We ran r2SCAN+rVV10 on the (111) surface of Cs2Hg2I4Br2·H2O [Pc] and found that its surface energy γ is 0.2 J/m².